First-principles data

- trigonal KBiMgI6 (P312): DFT-HSE06 theoretical band-gap energy 3.5 eV
- tetragonal Tl3Cu2MgF9 (P4/mmm): DFT-r2SCAN theoretical band-gap energy 0.0 eV
- monoclinic MnAs2S4 (C2/m): DFT-HSE06 theoretical band-gap energy 1.6 eV
- tetragonal Sr2Au7In (P-4m2): DFT-r2SCAN theoretical band-gap energy 0.0 eV
- triclinic MgV2O2F6 (P1): DFT-HSE06 theoretical band-gap energy 2.8 eV
- monoclinic C5H8O5 (C2): DFT-HSE06 theoretical band-gap energy 6.4 eV
- orthorhombic Y3O4Cl (Cmcm): DFT-HSE06 theoretical band-gap energy 5.7 eV
- MnSe (R-3m): DFT-HSE06 theoretical band-gap energy 2.1 eV; vs experimental value: MnSe (NaCl type, Fm-3m): band gap 2.5 eV
- monoclinic NiMn2Se3 (P2_1/m): DFT-HSE06 theoretical band-gap energy 0.0 eV
- BaAl2Se4 (I422): r²SCAN+rVV10 theoretical band-gap energy 3.6 eV
- Au5In2 (C2/c): DFT-r2SCAN theoretical band-gap energy 0.0 eV
- RbPaVO4 (Imma): r²SCAN+U theoretical band-gap energy 1.4 eV
- monoclinic RaBeSiO4 (Cm): DFT-HSE06 theoretical band-gap energy 5.8 eV
- monoclinic CuInSn (P2_1/m): DFT-r2SCAN theoretical band-gap energy 0.0 eV
- orthorhombic Cs2KLiTe2 (Ibam): DFT-HSE06 theoretical band-gap energy 3.0 eV
- monoclinic Na2CoV2O4F6·2H2O (P2_1/c): DFT-HSE06 theoretical band-gap energy 3.4 eV
- triclinic As2Te3O11 (P-1): GW (G0W0@r²SCAN) theoretical band-gap energy 5.4 eV
- monoclinic YCuGe3 (P2/m): DFT-r2SCAN theoretical band-gap energy 0.0 eV
- cubic nickel orthotitanate (Fd-3m): DFT-HSE06 theoretical band-gap energy 3.9 eV
- rhombohedral Cs2Na2ZnAs2 (R-3m): DFT-HSE06 theoretical band-gap energy 1.3 eV
- trigonal Sr3Fe2OsO9 (P-3m1): DFT-HSE06 theoretical band-gap energy 0.6 eV
- Ba2LaSnSe5 (Cmc21): DFT-HSE06 theoretical band-gap energy 0.0 eV
- monoclinic Th2Fe2Sn2C (C2/m): DFT-HSE06 theoretical band-gap energy 0.0 eV
- monoclinic NaZnZr2F11 (C2/m): GW (G0W0@r²SCAN) theoretical band-gap energy 10.6 eV